crystal	symmetry	case	theory	remark	result
wurtzite GaN	P63mc	Re on Ga's site, charge +1, spin 1/2, about Cs symmetry, nucleus: Ga with 4 N at 1.93 to 1.97 Å, 3.15 Å from the atom with the most spin	HSE06	the isotropic part lacks core polarization	A_iso(⁶⁹Ga) -7.31 MHz; ⁶⁹Ga anisotropic hyperfine parameter b (A∥ = a + 2b) 0.51 MHz
normal Ge–Ge bond with one extra F near the interface of Ge(001) with nitrided GeO₂	-	in the germanium, 1.1 Å away from interface 2	HSE06	one site in one model; the passivant doesn't stay bonded at the defect	net magnetic moment (spin only) in charge state -1 0.00 μB; shortest bond length of the F atom, to Ge, charge state -1 1.889 Å; IAO charge on the fluorine atom (q = -1) -0.59 e
Mo	No. 229	Ti_Mo–P_Mo defect pair, 108-site supercell, pair separation 4.46 Å, lattice-site separation 4.46 Å, 2 common host neighbors	PBEsol on rescaled r²SCAN geometries	the same calculation in r2SCAN missed its lab check on indium's pairs in Cu and Ag	binding energy of the complex (positive if association is favoured) -0.019 eV
Ni3Al	Pm-3m	S migration by the interstitial mechanism, under 1 bar each of H2S and H2, as if the solution stayed dilute and no compound formed	PBEsol + harmonic transition-state theory on rescaled r²SCAN geometries and vibrations	not checked against measurements; run without spin, though r2SCAN would give the crystal moments	log10 permeability in atoms/(m·s) at 100 °C -18.3; log10 permeability in atoms/(m·s) at 400 °C -1.1; log10 permeability in atoms/(m·s) at 800 °C 6.9
Ta₂N	No. 162	Br bound to the N vacancy, energetically preferred site on the nitrogen sublattice, bromine adjacent to 6 Ta and 3 N	PBEsol on rescaled r²SCAN geometries	not checked against measurements; the lowest interstitial has a host atom off its site, which may take a high barrier to reach; in the undisturbed crystal it would dissolve less, bind to vacancies more strongly and perhaps move faster; the small cell strains the interstitial, raising its energy	vacancy trapping energy of interstitial bromine neglecting zero-point energy (positive when trapping is favorable) 2.39 eV; energy released when the vacancy captures an interstitial Br atom (positive if exothermic, with r²SCAN zero-point correction) 2.38 eV
Cu	No. 225	periodically ordered alloy containing 1 Ge_Cu per 16 Cu lattice sites, Cu₁₅Ge (neutral, Im-3m), loaded in tension along [110] with the transverse and shear stresses relaxed	RPBE	-	tensile stress (true) at 1% extension 1.08 GPa; tensile stress (true) at 2.5% extension 2.34 GPa; tensile stress (true) at 5% extension 3.67 GPa; tensile stress (true) at 6.2% extension 3.93 GPa; tensile stress (true) at 7.5% extension 4.09 GPa; tensile stress (true) at 8.1% extension 4.04 GPa
a-In-Ga-O (cation ratio In:Ga = 1:2)	-	O atom (neighbours Ga at 1.86 Å (which has 4 O), Ga at 1.87 Å (3 O), In at 2.27 Å (6 O); 2.2 Å from the defect) at an O vacancy (charge 0; the missing O was bonded to 1 In and 2 Ga; nearest metals Ga at 1.2 Å, In at 2.2 Å, Ga at 2.6 Å, Ga at 2.8 Å and Ga at 3.5 Å)	r²SCAN ΔSCF	not checked against measurements; a learned potential made the glass	O 1s core-level binding energy shift relative to the O average in the defect-free film -0.26 eV
(101) face of alpha-cristobalite SiO₂ carrying 4.9 hydroxyls per square nanometre as single silanols	-	C atom (in C5H5Ni; bonded to H, 2 C and Ni; one of 5 alike) of the adsorbed product of the step O-H* + NiCp2 → O-Ni(C5H5)* + CpH, 0.61 nm⁻² coverage	r²SCAN ΔSCF on r²SCAN+rVV10 geometries	its lab check passed, but had no case like this; the product may have lower forms	E_B(C 1s) (adsorbate-free surface E_vac = 0, calibrated to one experimental line) 290.61 eV